Calculations on an O atom (bonded to 1 In and 3 Ga at 1.90 to 2.42 Å) in reduced-density amorphous InGaZnO$_{4}$ (ρ = 4.75 g cm⁻³) (defect-free, quenched sample 7) with r2SCAN with semicore states (remark: such values missed their lab check; a learned potential made the glass) yield a NQCC C_Q for ¹⁷O of 3.35 MHz. With r2SCAN-D4//ωB97X-D3(BJ), we obtain for electron ionization of gaseous RuH(PF$_{3}$)$_{3}$ with neutral loss of RuH(PF$_{3}$)$_{2}$ to leave PF$_{3}$⁺ and 2 free electrons (remark: not checked against measurements) a thermochemical onset at 0 K of 12.81 eV. Calculations on the gas-phase ion-pair formation e⁻ + Ni(OMe) → Ni⁺ + OCH3⁻ + e⁻ with B2GP-PLYP-D3(BJ)//ωB97X-D3(BJ) (remark: not checked against measurements; the double hybrid and the other functionals disagree; spin-contaminated; an electronic state is unsure) yield a thermochemical onset at 0 K of 8.12 eV. With transition-state theory on optB88-vdW//r2SCAN+rVV10, we obtain for the reaction Mo(cht)(CO)3 → C10H7MoO3* + H* (by C-H scission, on the surface's metal atoms; Mo(cht)(CO)3 = tricarbonyl(cycloheptatriene)molybdenum) at a full inhibitor layer of butanethiol (bound by BuSH → C4H9S* + ½ H2; 5.6 per nm²), less one molecule per cell, on clean (100) surface of TiN (1.78 nm² cell, gas at 10 Pa) (remark: not checked against measurements; from a constrained structure, not a true saddle; the final products' energy is unknown; the inhibitors move aside, over an unknown barrier; the reference layer relaxed to a lower form; with estimated vibrations) a log₁₀ of the net reaction rate per surface site (s⁻¹) at 150 °C, side reactions ignored of -35.2, a log₁₀ of the net reaction rate per surface site (s⁻¹) at 250 °C, side reactions ignored of -29.1 and a log₁₀ of the net reaction rate per surface site (s⁻¹) at 350 °C, side reactions ignored of -25.0.